According to r2SCAN + SOC, AgIn3P2Te2 (P-4m2) (remark: The undoped crystal's own electrons and holes change the coefficient by 10 μV/K or more up to 10¹⁹ per cm³ at 600 K and up to 10²⁰ at 900 K, and the second set's often at heavier doping and lower temperature too. Those values, of which some even have their sign reversed, hang on the gap, and on giving electrons and holes the same relaxation time. r2SCAN usually makes a gap too narrow. HSE06 gives these bands a gap of 0.60 eV) has a undoped Seebeck coefficient with scattering by density of states (300 K) of -403 μV/K, a undoped Seebeck coefficient with scattering by density of states (600 K) of -184 μV/K and a undoped Seebeck coefficient with scattering by density of states (900 K) of -116 μV/K.
At the r2SCAN + SOC level, Cu2Ga2Se3S (C2) (remark: The undoped crystal's own electrons and holes change the coefficient by 10 μV/K or more up to 10¹⁸ per cm³ at 900 K, and the second set's often at heavier doping and lower temperature too. Those values hang on the gap, and on giving electrons and holes the same relaxation time. r2SCAN usually makes a gap too narrow. HSE06 gives these bands a gap of 1.51 eV) shows a undoped Seebeck coefficient with scattering by density of states (600 K) of -600 μV/K and a undoped Seebeck coefficient with scattering by density of states (900 K) of -386 μV/K.